Q: What does r2SCAN give for NiRh4Ir5 (space group No. 123)?
A: The Im ε_inter at ħω = 0.5 eV is 152, the Im ε_inter at ħω = 0.75 eV is 83, the Im ε_inter at ħω = 1 eV is 58, the Im ε_inter at ħω = 1.25 eV is 47, the Im ε_inter at ħω = 1.5 eV is 43 and the Im ε_inter at ħω = 2 eV is 35.

Task: estimate the r2SCAN result for La2Ir4SnGe3 (space group No. 115).
Answer: Im ε_inter at ħω = 3 eV 13 and Im ε_inter at ħω = 5 eV 9.8

Task: estimate the r2SCAN+rVV10 result for KAuTe (space group No. 194).
Answer: Im ε_inter at ħω = 0.5 eV 15, Im ε_inter at ħω = 0.75 eV 8.5, Im ε_inter at ħω = 1 eV 6.0, Im ε_inter at ħω = 1.25 eV 4.8, Im ε_inter at ħω = 1.5 eV 4.2 and Im ε_inter at ħω = 2 eV 3.6

Task: estimate the r2SCAN result for Fe (space group No. 63).
Answer: Im ε_inter at ħω = 3 eV 14 and Im ε_inter at ħω = 5 eV 5.8

Q: What does r2SCAN give for Ni2CuAl3 (space group No. 123)?
A: The Im ε_inter at ħω = 0.5 eV is 47, the Im ε_inter at ħω = 0.75 eV is 23, the Im ε_inter at ħω = 1 eV is 13, the Im ε_inter at ħω = 1.25 eV is 10, the Im ε_inter at ħω = 1.5 eV is 8.0 and the Im ε_inter at ħω = 2 eV is 20.

Task: estimate the r2SCAN result for TaPd4Cu3 (space group No. 139).
Answer: Im ε_inter at ħω = 0.5 eV 36, Im ε_inter at ħω = 0.75 eV 21, Im ε_inter at ħω = 1 eV 27, Im ε_inter at ħω = 1.25 eV 29, Im ε_inter at ħω = 1.5 eV 40 and Im ε_inter at ħω = 2 eV 36

Task: estimate the r2SCAN result for Sr4AgAu (space group No. 123).
Answer: Im ε_inter at ħω = 3 eV 1.2 and Im ε_inter at ħω = 5 eV 4.4

Task: estimate the r2SCAN result for SrIrGa6 (space group No. 123).
Answer: Im ε_inter at ħω = 0.5 eV 69, Im ε_inter at ħω = 0.75 eV 58, Im ε_inter at ħω = 1 eV 40, Im ε_inter at ħω = 1.25 eV 26, Im ε_inter at ħω = 1.5 eV 19 and Im ε_inter at ħω = 2 eV 17

Q: What does r2SCAN give for VRe (space group No. 221)?
A: The Im ε_inter at ħω = 3 eV is 23 and the Im ε_inter at ħω = 5 eV is 16.

Q: What does r2SCAN give for Au2AgAl (space group No. 139)?
A: The Im ε_inter at ħω = 3 eV is 7.5 and the Im ε_inter at ħω = 5 eV is 4.5.

Q: What does r2SCAN give for YRhIrGe2 (space group I-4m2)?
A: The Im ε_inter at ħω = 0.5 eV is 34, the Im ε_inter at ħω = 0.75 eV is 34, the Im ε_inter at ħω = 1 eV is 25, the Im ε_inter at ħω = 1.25 eV is 22, the Im ε_inter at ħω = 1.5 eV is 18 and the Im ε_inter at ħω = 2 eV is 15.

Task: estimate the r2SCAN result for Ni9Ge4B2 (space group No. 121).
Answer: Im ε_inter at ħω = 0.5 eV 56, Im ε_inter at ħω = 0.75 eV 41, Im ε_inter at ħω = 1 eV 36, Im ε_inter at ħω = 1.25 eV 32, Im ε_inter at ħω = 1.5 eV 27 and Im ε_inter at ħω = 2 eV 20

Task: estimate the r2SCAN result for WPd8 (space group No. 139).
Answer: Im ε_inter at ħω = 3 eV 17 and Im ε_inter at ħω = 5 eV 5.3

Task: estimate the r2SCAN result for YRuAl (space group No. 62).
Answer: Im ε_inter at ħω = 0.5 eV 50, Im ε_inter at ħω = 0.75 eV 40, Im ε_inter at ħω = 1 eV 42, Im ε_inter at ħω = 1.25 eV 40, Im ε_inter at ħω = 1.5 eV 34 and Im ε_inter at ħω = 2 eV 24

Q: What does r2SCAN give for TiIrAl (space group No. 189)?
A: The Im ε_inter at ħω = 3 eV is 16 and the Im ε_inter at ħω = 5 eV is 12.

Task: estimate the r2SCAN result for Cu2MnAl Heusler alloy.
Answer: Im ε_inter at ħω = 0.5 eV 10, Im ε_inter at ħω = 0.75 eV 9.3, Im ε_inter at ħω = 1 eV 8.0, Im ε_inter at ħω = 1.25 eV 18, Im ε_inter at ħω = 1.5 eV 16 and Im ε_inter at ħω = 2 eV 5.5

Q: What does r2SCAN give for LaCuAl2 (space group No. 63)?
A: The Im ε_inter at ħω = 0.5 eV is 47, the Im ε_inter at ħω = 0.75 eV is 32, the Im ε_inter at ħω = 1 eV is 21, the Im ε_inter at ħω = 1.25 eV is 18, the Im ε_inter at ħω = 1.5 eV is 18 and the Im ε_inter at ħω = 2 eV is 16.

Task: estimate the r2SCAN result for La2Pd2Al (space group C2/c).
Answer: Im ε_inter at ħω = 0.5 eV 75, Im ε_inter at ħω = 0.75 eV 55, Im ε_inter at ħω = 1 eV 42, Im ε_inter at ħω = 1.25 eV 34, Im ε_inter at ħω = 1.5 eV 28 and Im ε_inter at ħω = 2 eV 16

Task: estimate the r2SCAN result for La2RuAgIn (space group No. 11).
Answer: Im ε_inter at ħω = 3 eV 13 and Im ε_inter at ħω = 5 eV 6.9

Q: What does r2SCAN give for Y2AgAl8 (space group No. 123)?
A: The Im ε_inter at ħω = 0.5 eV is 53, the Im ε_inter at ħω = 0.75 eV is 41, the Im ε_inter at ħω = 1 eV is 27, the Im ε_inter at ħω = 1.25 eV is 21, the Im ε_inter at ħω = 1.5 eV is 25 and the Im ε_inter at ħω = 2 eV is 27.

Task: estimate the r2SCAN result for Ca2Zn3Ga (space group No. 8).
Answer: Im ε_inter at ħω = 3 eV 8.2 and Im ε_inter at ħω = 5 eV 4.9

Q: What does r2SCAN give for Ni2Ta9Se6 (space group No. 189)?
A: The Im ε_inter at ħω = 0.5 eV is 38, the Im ε_inter at ħω = 0.75 eV is 26, the Im ε_inter at ħω = 1 eV is 28, the Im ε_inter at ħω = 1.25 eV is 23, the Im ε_inter at ħω = 1.5 eV is 23 and the Im ε_inter at ħω = 2 eV is 14.

Task: estimate the r2SCAN result for HfGeS (space group No. 129).
Answer: Im ε_inter at ħω = 3 eV 12 and Im ε_inter at ħω = 5 eV 13

Q: What does r2SCAN give for Mg5Au3 (space group No. 193)?
A: The Im ε_inter at ħω = 3 eV is 5.3 and the Im ε_inter at ħω = 5 eV is 2.9.

Task: estimate the r2SCAN result for Sc3RuZn8 (space group R3m).
Answer: Im ε_inter at ħω = 0.5 eV 65, Im ε_inter at ħω = 0.75 eV 56, Im ε_inter at ħω = 1 eV 38, Im ε_inter at ħω = 1.25 eV 36, Im ε_inter at ħω = 1.5 eV 26 and Im ε_inter at ħω = 2 eV 20

Task: estimate the r2SCAN result for MnFe2Pt (space group No. 139).
Answer: Im ε_inter at ħω = 0.5 eV 26, Im ε_inter at ħω = 0.75 eV 23, Im ε_inter at ħω = 1 eV 26, Im ε_inter at ħω = 1.25 eV 28, Im ε_inter at ħω = 1.5 eV 34 and Im ε_inter at ħω = 2 eV 27

Task: estimate the r2SCAN result for YAu4In3 (space group R-3m).
Answer: Im ε_inter at ħω = 3 eV 12 and Im ε_inter at ħω = 5 eV 4.3

Q: What does r2SCAN+rVV10 give for In5Ga2Bi2 (space group Cmce)?
A: The Im ε_inter at ħω = 3 eV is 11 and the Im ε_inter at ħω = 5 eV is 2.3.

Q: What does r2SCAN give for Cr2FeIr (space group Immm)?
A: The Im ε_inter at ħω = 0.5 eV is 53, the Im ε_inter at ħω = 0.75 eV is 53, the Im ε_inter at ħω = 1 eV is 45, the Im ε_inter at ħω = 1.25 eV is 40, the Im ε_inter at ħω = 1.5 eV is 40 and the Im ε_inter at ħω = 2 eV is 31.

Task: estimate the r2SCAN+rVV10 result for Y6ZnTe3S2 (space group C2/m).
Answer: Im ε_inter at ħω = 3 eV 6.3 and Im ε_inter at ħω = 5 eV 7.3

Task: estimate the r2SCAN+rVV10 result for CaMgBi2 (space group No. 129).
Answer: Im ε_inter at ħω = 3 eV 17 and Im ε_inter at ħω = 5 eV 7.3

Q: What does r2SCAN give for BiZrSi2O8 (space group No. 119)?
A: The Im ε_inter at ħω = 0.5 eV is 0.00, the Im ε_inter at ħω = 0.75 eV is 0.00, the Im ε_inter at ħω = 1 eV is 0.00, the Im ε_inter at ħω = 1.25 eV is 0.02, the Im ε_inter at ħω = 1.5 eV is 0.33 and the Im ε_inter at ħω = 2 eV is 0.99.